vdW-DF2 predicts that adsorbed H2O on bare Ni(111) (coverage 1.20 per nm², intact) has a shortest O-Ni bond length between adsorbate and surface of 2.26 Å.